Simulation summary

We ran r²SCAN on FeCo4Ni8 intermetallic (space group C2/m, monoclinic) and found that its density of states N(E) averaged over approximately E_F ± 0.4 eV is 0.886 states/eV per atom, its spin polarisation of the electronic states near the Fermi level is -68.14 % and its highest spin moment of any atom is 3.027 Bohr magnetons.

We ran HSE06 on a neutral iridium-on-calcium antisite in CaIrSn3 intermetallic (space group I4mm, tetragonal) (25 atoms per supercell) and found that its density of states N(E) averaged over approximately E_F ± 0.4 eV is 0.346 states/eV per atom.

When copper oxide (CuO) (space group P42/mmc, tetragonal) is calculated with HSE06, the density of states N(E) averaged over approximately E_F ± 0.4 eV is 0.388 states/eV per atom.

We ran r²SCAN on a gallium-on-aluminum substitution (next to 4 Al, 4 Nb and 4 Ti) in Ti3NbMoAl3 intermetallic (space group P4mm, tetragonal) (1-in-12 replacement) and found that its density of states N(E) averaged over approximately E_F ± 0.4 eV is 0.867 states/eV per atom.

When a neutral carbon interstitial defect in Y4GeBiSe2 (space group P2/m, monoclinic) (32 atoms per supercell) is calculated with mBEEF, the density of states N(E) averaged over approximately E_F ± 0.4 eV is 0.281 states/eV per atom.

When AgInSn intermetallic (space group P2/m, monoclinic) is calculated with r²SCAN+rVV10, the density of states N(E) averaged over approximately E_F ± 0.4 eV is 0.343 states/eV per atom.

We ran rSCAN on A15 Nb3Ga (space group Pm-3n) and found that its density of states N(E) averaged over approximately E_F ± 0.4 eV is 1.205 states/eV per atom.

When BaMg2AgIn intermetallic (space group I4mm, tetragonal) is calculated with HSE06, the density of states N(E) averaged over approximately E_F ± 0.4 eV is 0.625 states/eV per atom.

When a silver-on-titanium substitution in titanium molybdenum antimonide (Ti2MoSb) (space group P4/mmm, tetragonal) (1-in-16 replacement) is calculated with AM05, the density of states N(E) averaged over approximately E_F ± 0.4 eV is 0.728 states/eV per atom.

When a neutral Zr vacancy (next to 2 Ge and 2 P) in Zr4GeP2 (space group P21/m) (28-atom cell) is calculated with HSE12s, the density of states N(E) averaged over approximately E_F ± 0.4 eV is 0.440 states/eV per atom.

We ran MS-B86bl on a gold-on-palladium substitution (11-fold site) in barium palladium boride (BaPd4B) (space group Pnma, orthorhombic) (1-in-16 replacement) and found that its density of states N(E) averaged over approximately E_F ± 0.4 eV is 0.303 states/eV per atom.

When a neutral tin vacancy (site 5 of 5) in Sn5Si2Ge7 (space group R3m, rhombohedral) (42 atoms per supercell) is calculated with HSE12s (remark: doubtful: a label or description may not fit the structure that was computed), the density of states N(E) averaged over approximately E_F ± 0.4 eV is 0.167 states/eV per atom.

We ran r²SCAN+rVV10 on a neutral iron-on-palladium antisite (site 4 of 5) in NbFePd14 intermetallic (space group P4/mmm, tetragonal) (32 atoms per supercell) and found that its density of states N(E) averaged over approximately E_F ± 0.4 eV is 0.815 states/eV per atom, its spin polarisation of the electronic states near the Fermi level is -14.93 %, its total magnetization of the cell is 12.58 Bohr magnetons and its highest spin moment of any atom is 3.561 Bohr magnetons.

When LaNiIn intermetallic (space group P31m, trigonal) is calculated with AM05, the density of states N(E) averaged over approximately E_F ± 0.4 eV is 0.734 states/eV per atom.

When a cadmium-on-gallium substitution (site 2 of 5) in Ba2CuGa7 intermetallic (space group Cmm2, orthorhombic) (1-in-21 replacement) is calculated with AM05 (remark: doubtful), the density of states N(E) averaged over approximately E_F ± 0.4 eV is 0.362 states/eV per atom.

We ran GGA-PBEsol on a cobalt-on-iron substitution in Ti2MnFePt2Al2 (space group P-4m2, tetragonal) (1-in-4 replacement) and found that its density of states N(E) averaged over approximately E_F ± 0.4 eV is 0.505 states/eV per atom, its spin polarisation of the electronic states near the Fermi level is 11.10 %, its total magnetization of the cell is 4.679 Bohr magnetons and its highest spin moment of any atom is 1.346 Bohr magnetons.

We ran HSE06 on a neutral Nb vacancy (16-fold site) in Ta2Nb4Si5 (space group C2/c) (44-atom cell) and found that its density of states N(E) averaged over approximately E_F ± 0.4 eV is 0.363 states/eV per atom.

When a platinum-on-palladium substitution (next to 6 Ag, 4 Pd and 2 Sn) in Pd3Ag2Sn intermetallic (space group C2/m, monoclinic) (1-in-18 replacement) is calculated with LDA, the density of states N(E) averaged over approximately E_F ± 0.4 eV is 0.301 states/eV per atom.

We ran r²SCAN on a neutral ruthenium vacancy in RuAsO4 (space group I41md, tetragonal) (24 atoms per supercell) and found that its density of states N(E) averaged over approximately E_F ± 0.4 eV is 0.366 states/eV per atom.

We ran r²SCAN+D3(BJ) on NbTi3Si3Ge (space group Pm, monoclinic) and found that its density of states N(E) averaged over approximately E_F ± 0.4 eV is 0.534 states/eV per atom.

When VPd14Ga intermetallic (space group P4/mmm, tetragonal) is calculated with SG4, the density of states N(E) averaged over approximately E_F ± 0.4 eV is 1.165 states/eV per atom.

We ran HSE06 on a neutral gallium vacancy in Ti3Ga intermetallic (space group Pm-3n, cubic) (32 atoms per supercell) and found that its density of states N(E) averaged over approximately E_F ± 0.4 eV is 0.898 states/eV per atom.

When a neutral C vacancy in Si3CGe2 (space group Cm) (36-atom cell) is calculated with HSE06, the density of states N(E) averaged over approximately E_F ± 0.4 eV is 0.108 states/eV per atom.

We ran GGA-PBEsol on a neutral nickel vacancy in NiAgAl3 intermetallic (space group R3m, rhombohedral) (35 atoms per supercell) and found that its density of states N(E) averaged over approximately E_F ± 0.4 eV is 0.499 states/eV per atom.

We ran HSE06 on a neutral Mg-on-Al antisite in MgAu8Al2 (space group P-1) (33-atom cell) and found that its density of states N(E) averaged over approximately E_F ± 0.4 eV is 0.212 states/eV per atom.

We ran rMS-RPBEl on Sr6In2NF (space group Fm-3m, cubic) (remark: doubtful) and found that its density of states N(E) averaged over approximately E_F ± 0.4 eV is 0.625 states/eV per atom.

When a molybdenum-on-chromium substitution in HfZrCr4 intermetallic (space group F-43m, cubic) (1-in-16 replacement) is calculated with HSE06, the density of states N(E) averaged over approximately E_F ± 0.4 eV is 0.507 states/eV per atom.

We ran GGA-PBEsol on a sodium-on-zirconium substitution in ZrTiAu6 intermetallic (space group C2/m, monoclinic) (1-in-4 replacement) and found that its density of states N(E) averaged over approximately E_F ± 0.4 eV is 0.604 states/eV per atom.

We ran r²SCAN on a neutral gallium-on-arsenic antisite (next to 4 Al and 2 Ga) in GaAl6P3As4 (space group P-1, triclinic) (28 atoms per supercell) and found that its density of states N(E) averaged over approximately E_F ± 0.4 eV is 0.270 states/eV per atom.

When a neutral scandium vacancy in ScTiCu4Al2 intermetallic (space group P4/mmm, tetragonal) (32 atoms per supercell) is calculated with HSE06, the density of states N(E) averaged over approximately E_F ± 0.4 eV is 0.308 states/eV per atom.

We ran r²SCAN on PtPd3Te8 (space group C2/m) and found that its density of states N(E) averaged over approximately E_F ± 0.4 eV is 0.430 states/eV per atom.

We ran GGA-PBEsol on Zn substituting for V in D022 VAl3 (space group I4/mmm) (1 in 9) and found that its density of states N(E) averaged over approximately E_F ± 0.4 eV is 0.367 states/eV per atom.